Computed values

We ran DFT-r2SCAN on rhombohedral FeRh4Ge2 [R-3m] and found that its electrons per atom (filled shells, Ge 4p) is 2.8 and its band centre from the Fermi level (filled shells, Ge 4p) is -4.39 eV.
We ran DFT-r2SCAN on tetragonal Sr4La2MgRu2O12 [P4/nmm] and found that its mean Bader basin volume (Sr) is 16.2 Å³, its mean Bader basin volume (La) is 18.4 Å³, its mean Bader basin volume (Mg) is 4.1 Å³, its mean Bader basin volume (Ru) is 10.2 Å³ and its mean Bader basin volume (O) is 13.4 Å³.
When hexagonal KAs4O6(N3) [P6/mmm] is calculated with DFT-r2SCAN, the shear modulus is 15.4 GPa, the Young's modulus is 41.0 GPa, the Poisson ratio is 0.33, the density is 3.49 g/cm³, the hydrostatic bulk modulus is 25.6 GPa and the universal anisotropy index is 35.
We ran DFT-r2SCAN on SrNiIn3 [I4mm] and found that its resistivity times mean free path along worst axis is 15.0 ×10⁻¹⁶ Ω m².
When hexagonal LiFeAlH6 [P63] is calculated with DFT-HSE06, the calculated band gap is 3.50 eV.
We ran r²SCAN+rVV10 on triclinic CuPdCl4 [P-1] and found that its elastic constant (C44) is 11.4 GPa, its elastic constant (C55) is 7.1 GPa, its elastic constant (C66) is 5.6 GPa, its elastic constant (C14) is -2.9 GPa, its elastic constant (C15) is -0.5 GPa and its elastic constant (C16) is -0.6 GPa.
We ran r²SCAN+rVV10 on BaAgSb [P63/mmc] and found that its field gradient Vzz (Ba) is -0.81 ×10²¹ V/m², its field gradient's asymmetry (Ba) is 0.00, its quadrupole coupling size (Ba) is 4.63 MHz, its highest NQR line (Ba) is 2.32 MHz, its field gradient Vzz (Ag) is 17.5 ×10²¹ V/m² and its field gradient's asymmetry (Ag) is 0.00.
We ran DFT-r2SCAN on tetragonal ZrTaGe2Sb2 [P4mm] and found that its mean Bader charge (Zr) is 1.44 e, its mean Bader charge (Ta) is 1.06 e, its mean Bader charge (Ge) is -0.55 e and its mean Bader charge (Sb) is -0.70 e.
We ran DFT-r2SCAN on tetragonal Pd6CuSn2 [P42/mnm] and found that its bulk modulus is 164 GPa.
We ran r²SCAN+rVV10 on C12H17Cl2NO4 [P-1] and found that its nearest neighbours (H–O) is 0.99 Å, its nearest neighbours (H–N) is 1.04 Å, its nearest neighbours (C–H) is 1.09 Å, its nearest neighbours (C–O) is 1.22 Å, its nearest neighbours (C–C) is 1.36 Å and its nearest neighbours (C–Cl) is 1.72 Å.
We ran DFT-r2SCAN on monoclinic MnNiAs6 [C2/m] and found that its nearest neighbours (Ni–As) is 2.39 Å and its nearest neighbours (Mn–As) is 2.43 Å.
When tetragonal Y3Pd12In [P4/mmm] is calculated with DFT-r2SCAN, the mean Bader basin volume (Y) is 13.2 Å³, the mean Bader basin volume (Pd) is 18.0 Å³ and the mean Bader basin volume (In) is 14.8 Å³.
We ran DFT-r2SCAN on double perovskite Ba2ZnOsO6 and found that its mean Bader charge (Ba) is 1.60 e, its mean Bader charge (Zn) is 1.42 e, its mean Bader charge (Os) is 2.48 e and its mean Bader charge (O) is -1.18 e.
When RbKSeS [P3m1] is calculated with r²SCAN+rVV10, the mean Bader charge (Rb) is 0.80 e, the mean Bader charge (K) is 0.80 e, the mean Bader charge (Se) is -0.69 e and the mean Bader charge (S) is -0.90 e.
We ran DFT-r2SCAN on monoclinic V5Se2S2 [C2/m] and found that its elastic constant (C46) is 1.4 GPa.
We ran DFT-r2SCAN on tetragonal Ba3YIn4 [P4/mmm] and found that its states at the Fermi level is 0.61 per eV per atom.